DFT results

dimerized Si$_{0.5}$Ge$_{0.5}$(100)-(2×1) with all dimer atoms singly capped by chlorine, etch step (*GeCl)(*Si)2SiCl + HCl(g) → (*Si)2SiCl2 + *GeHCl (HCl breaking the Si-Ge dimer bond), reacting Si initially bonded to Cl (2.05 Å), Si (2.34 Å), Si (2.36 Å) and Ge (2.47 Å), breaking the 2.47 Å bond, cell area 1.22 nm² / HSE06-D3(BJ)//r²SCAN+rVV10 (remark: r2SCAN+rVV10 missed its lab check on barriers; one random arrangement of the alloy) / activation barrier (from the adsorbed state): 1.76 eV / transition-state energy (relative to the separated reactants): 1.58 eV / reverse barrier: 1.68 eV / overall barrier (largest rise from any state to a later one): 1.76 eV
OH-terminated wz-CoO(0001), 5.7 bridge-bonded OH per nm², a model for cobalt's native oxide, reaction C5H7O2* + H2O → Hacac + OH* at a full inhibitor layer of acetylacetone (enol) (bound by Hacac + OH* → C5H7O2* + H2O; 2.8 per nm²), 1.40 nm² supercell / r²SCAN+rVV10 (remark: this method missed its lab check on layers' densities and losses; a higher saddle may lie on the way; a lower path may exist; includes a rearrangement of the surface; the saddle may be that of another motion) / activation barrier (from the adsorbed state): 1.60 eV
amorphous HfO$_{2}$ with 6.7 OH/nm², reaction O-H* + Ru(EtCp)2 → O-Ru(EtCp)* + EtCpH (Ru(EtCp)2 = bis(ethylcyclopentadienyl)ruthenium) at a full inhibitor layer of acetylacetone (enol) (bound by Hacac + OH* → C5H7O2* + H2O; 3.3 per nm²), 1.19 nm² supercell / HSE06-D3(BJ)//r²SCAN+rVV10 (remark: not checked against measurements; a higher saddle may lie on the way; a surface atom is drawn up, over an unknown barrier; an unconfirmed saddle; crowded by its periodic images; one patch of a glass that a learned potential made) / activation barrier (from the adsorbed state): 4.72 eV
otherwise H-covered Si (001)-2×1 surface with +3.0% in-plane lattice strain, reaction Cl* + H* → HCl(g) (recombinative desorption) at the two atoms of one dimer (Si-Cl and Si-H), 2.51 nm² surface cell / HSE06-D3(BJ)//r²SCAN+rVV10 with a CCSD(T) cluster correction (remark: r2SCAN+rVV10 missed its lab check on barriers; no saddle was found) / activation barrier: 2.89 eV
fluorine-doped silicate glass (SiOF) with 7 at% F (Si$_{36}$F$_{8}$O$_{68}$ supercell), reaction Si-O + H2O → Si-OH + H-O of one molecule with one Si-O bond, for the bond with the lowest-energy transition state found / r²SCAN on r²SCAN+rVV10 geometries (remark: barely checked against measurements; the glass is a bond-switching model; probably about 0.2 eV too low, to judge by coupled cluster on molecules) / activation barrier (from the molecule's lowest state beside the bond): 0.87 eV
amorphous SiO$_{2}$ terminated with free OH groups at 1.4 per nm², etch step (*O)3Si(OH) + HF(g) → (*O)2SiF(OH) + *OH (HF breaking the Si-O back bond), initial d(Si-O) = 1.62, 1.63, 1.65, 1.66 Å at the reacting Si, 1.66 Å bond broken, cell area 1.45 nm² / HSE06-D3(BJ)//r²SCAN+rVV10 (remark: r2SCAN+rVV10 missed its lab check on barriers; one patch of a glass that a learned potential made; one site of one small amorphous model; the surface is metastable, as it has a lower form) / activation barrier (from the adsorbed state): 0.79 eV / transition-state energy (relative to the separated reactants): 0.42 eV / reverse barrier: 2.35 eV
H-covered 4H-SiC(000-1) with bilayer steps, apart from the reacting sites, reaction H2(g) + Cl* → H* + HCl(g) (exchange with a surface group; the two bonds swap partners) at a surface Si atom at a step's edge, neighbouring Si site occupied by H, cell area 2.62 nm² / r²SCAN+rVV10 (remark: not checked against measurements) / activation barrier (from the adsorbed state): 2.53 eV / transition-state energy (relative to the separated reactants): 2.49 eV / reverse barrier (from the adsorbed products): 1.75 eV
Al$_{2}$SiO$_{5}$ in non-crystalline form, reaction Si-O + NH3 → Si-NH2 + H-O of one molecule with one Si-O bond, for cleavage of one typical 1.57 Å bond between the Si under attack (bound to 4 O) and the departing O (bound to 1 Si and 1 Al, bond angle 162°) / rev-vdW-DF2 on r²SCAN+rVV10 geometries (remark: barely checked against measurements; a learned potential made the glass; other bonds change too; probably about 0.2 eV too low, to judge by coupled cluster on molecules; the search is unsure in glasses with a metal; includes the molecule's move from another atom, where it may react more easily; the attacked bond doesn't fully break) / activation barrier (from the molecule's lowest state beside the bond): 3.69 eV